Simulation summary

| Crystal | Space group | Case | Functional | Remark | Surface formation energy [J/m^2] |
|---|---|---|---|---|---|
| Ta5As4 | I4/m | (120) surface | r2SCAN | - | 1.35 |
| Rb-Au-Zn compound Rb3Au3Zn4 | P-3m1 | (01-13)-oriented surface | r2SCAN | - | 0.48 |
| lanthanum indium antimonide (LaInSb2) | P21/m | (11-1)-oriented surface | r2SCAN+rVV10 | perhaps lowered by a distortion | 0.78 |
| rhombohedral CsF3Pb | - | (12-32)-oriented surface | r2SCAN+rVV10 | - | 0.27 |
| cesium zinc tin telluride (Cs2Zn3SnTe6) | C2/c | (001)-oriented surface | r2SCAN+rVV10 | - | 0.22 |
| LaS | P63/mmc | (10-11) surface | r2SCAN | - | 0.85 |
| Ba2Pd | P4/mmm | (001) surface | PBEsol | - | 0.40 |
| magnesium aluminum nitride (Mg3Al4N6) | P-3m1 | (0001)-oriented surface | r2SCAN | - | 0.66 |